{"compound": "thiophene adsorbed on bare NiAl(110)", "system": "adsorbed as the whole molecule, 1.08 per square nanometre", "method": "rev-vdW-DF2", "shortest adsorbate–surface S–Ni distance [Å]": 2.22}
{"compound": "Ag at the Σ3 (111) symmetric tilt boundary about [1-10] in bcc Mo", "system": "substitutional at Mo site, 1.45 solute atoms/nm²", "method": "LAK + Landauer transport", "remark": "the same calculation in r2SCAN missed its lab check on pure metals' clean boundaries; may not be converged", "added area-specific resistance vs. the undoped boundary [fΩ m²]": 0.004, "ASR (area-specific resistance) [fΩ m²]": 0.811, "1 − T̄ (T̄ = mean electron transmission probability) [%]": 48.5, "ballistic Landauer conductance per unit area [×10¹⁵ S/m²]": 0.5979}
{"compound": "a free-standing (100) film of 8 cation layers cut from anatase (I41/amd) TiO2", "system": "2×1 cell, with 2 H2O taken up on each face per 72 Å² cell", "method": "r2SCAN on r2SCAN+rVV10 geometries", "remark": "not checked against measurements; these methods wrongly put other TiO2 phases below rutile", "energy relative to bulk rutile (P42/mnm) and isolated H2O at 0 K [meV per cation]": 63.2, "parent-crystal energy referenced to the bulk P42/mnm rutile phase [meV per cation]": -42.5}
{"compound": "wurtzite GaN", "space_group": "P63mc", "system": "Al on Ga's site next to a vacancy of Ga, charge -2, spin 1/2, about C1 symmetry, nucleus: N with 4 Ga at 1.94 to 1.96 Å, 2.97 Å from the atom with the most spin", "method": "r2SCAN on HSE06 geometries", "¹⁴N nuclear quadrupole coupling constant [MHz]": -0.05, "site spin magnetisation (Voronoi-cell integration) [electrons]": 0.038}
{"compound": "B-doped Si (Fd-3m, 3.12 at.% substitutional B, 1.5×10²¹ cm⁻³)", "system": "periodic dopants in charge state q = 0, undoped lattice parameters from r2SCAN, w/o SOC", "method": "HSE06 on r2SCAN geometries", "remark": "not checked against measurements", "VBM position above E_F in the charged, jellium-compensated undoped cell with the same hole count [eV]": 0.397}
{"compound": "SiCl3CH2CHCH2(ads) → SiCl2CH2CHCH2(ads) + Cl(ads) on Si-terminated IrSi(011) (axes b < a < c)", "method": "harmonic transition-state theory on RPBE//rev-vdW-DF2", "log10 of the forward rate constant in s⁻¹ at 200 °C": -1.5, "log10 of the forward rate constant in s⁻¹ at 300 °C": 0.9, "log10 of the forward rate constant in s⁻¹ at 400 °C": 2.6, "log10 k_b (s⁻¹ per site, unit coverages) at 300 °C": -9.9, "log₁₀ of the surface reaction probability per collision from the gas phase at 300 °C": -18.0}
{"compound": "an isolated pair of neutral Na and Au atoms", "system": "lowest electronic state found, classical scattering by the repulsive part of the potential, by centre-of-mass energy", "method": "scalar-relativistic MP2", "remark": "not checked against measurements; less sure, as one determinant describes the pair poorly", "momentum transfer cross-section σ_mt at a collision energy of 100 eV [Å²]": 3.81, "momentum transfer cross-section σ_mt at a collision energy of 300 eV [Å²]": 2.29, "momentum transfer cross-section σ_mt at a collision energy of 1000 eV [Å²]": 1.18}
{"compound": "clean Si(001)-(2×1) surface with one Sb substituted just below the reaction site", "system": "reaction GeH4(g) → GeH3* + H* (dissociative adsorption) at the two atoms of one dimer (bare Si and bare Si), slab model with a 2.36 nm² lateral cell", "method": "r2SCAN+rVV10", "d(Ge-Si) of the new bond, product [Å]": 2.37, "d(H-Si) of the new bond, product [Å]": 1.49}